TM run on LaNi6Si4 (lanthanum nickel silicide) in P-6m2, bismuth at the silicon position (Bi_Si) (9-fold site), 1 in 12 finished: electronic density of states near the Fermi level (within about 0.4 eV) = 0.593 states/eV per atom
optB88-vdW run on IrPd5 intermetallic in Amm2 finished: electronic density of states near the Fermi level (within about 0.4 eV) = 1.756 states/eV per atom
MS0 run on Y4TeSe2 in R-3m, neutral selenium vacancy (V_Se), 28-atom cell finished: electronic density of states near the Fermi level (within about 0.4 eV) = 0.641 states/eV per atom
BEEF-vdW run on In3Bi3Se8 (indium bismuth selenide) in R-3m, silicon at the bismuth position (Si_Bi), 1 in 6 finished: electronic density of states near the Fermi level (within about 0.4 eV) = 0.224 states/eV per atom
vdW-DF2 run on SrCuGa6 in P4/mmm finished: electronic density of states near the Fermi level (within about 0.4 eV) = 0.267 states/eV per atom
HSE run on Pt2CuAl intermetallic in P4/mmm, tin at the platinum position (Sn_Pt), 1 in 16 finished: electronic density of states near the Fermi level (within about 0.4 eV) = 0.218 states/eV per atom
HSE run on B2 NiAl, platinum at the aluminum position (Pt_Al), 1 in 16 finished: electronic density of states near the Fermi level (within about 0.4 eV) = 0.277 states/eV per atom
r²SCAN run on Mg5Pd intermetallic in P31m, neutral antisite magnesium on the palladium sublattice (Mg_Pd), 72-atom cell finished: electronic density of states near the Fermi level (within about 0.4 eV) = 0.346 states/eV per atom
r²SCAN run on La5Ge2Sb in Fmmm, lead at the germanium position (Pb_Ge) (site 2 of 2), 1 in 8 finished: electronic density of states near the Fermi level (within about 0.4 eV) = 1.081 states/eV per atom
HSE run on hexagonal ZrO in P-62m (remark: doubtful: the average over energy may be far from the value at the Fermi level itself, and can even change the other way) finished: electronic density of states near the Fermi level (within about 0.4 eV) = 0.027 states/eV per atom
DFT-LDA run on MgTi2Pd4Zn intermetallic in R-3m, neutral antisite palladium on the magnesium sublattice (Pd_Mg), 32-atom cell finished: electronic density of states near the Fermi level (within about 0.4 eV) = 0.872 states/eV per atom
TM run on ScAuGa intermetallic in Pnma finished: electronic density of states near the Fermi level (within about 0.4 eV) = 0.529 states/eV per atom